RuTaO4 (Cmmm) by PBEsol => density 8.631 g/cm³, mean distance to the nearest neighbour 1.997 Å, lattice constant a 6.490 Å, lattice constant b 6.600 Å, lattice constant c 3.108 Å, mean distance from the Ru site to its 6 nearest neighbours 2.008 Å
GeYSbTe4, nanosheet by PBEsol (remark: doubtful) => work function 5.10 eV
InN (F-43m), +1% biaxial strain in the (111) plane by PBE => energy relative to the unstrained cell 2.185 meV/atom, mean in-plane stress, positive in tension 2.466 GPa
AlGa3N2P2 (P3m1), +2% biaxial strain in the (11-20) plane, other dimensions held by PET-OMat-S (machine-learned potential) => energy relative to the unstrained cell 9.428 meV/atom, mean in-plane stress, positive in tension 4.484 GPa
rhombohedral NbLiO3 (R3c), +1.6% uniaxial strain along [0001] by PBEsol => lattice constant a 5.111 Å, lattice constant c 14.04 Å, density 4.639 g/cm³, mean distance to the nearest neighbour 1.916 Å, shortest distance from Nb to its first shell of neighbours 1.882 Å, longest distance from Nb to its first shell of neighbours 2.125 Å; vs measured: unstrained NbLiO3 (R3c): a = 5.148, c = 13.863 Å (297 K); unstrained NbLiO3 (trigonal 3m, R3c): density 4.64 g/cm³ (single crystal)
Cu2La2PbO6 (I4/mmm) by PBE+D3 => volume 13.6 Å³ per atom
Pt9FeMn2 (P4/mmm) by LDA => magnetic moment 1.07 μB per atom
In2PAs (Cm) by PBE => lattice constant a 22.31 Å, lattice constant b 4.296 Å, lattice constant c 7.435 Å, density 4.973 g/cm³, mean distance to the nearest neighbour 2.612 Å, β of the conventional cell 109.4 °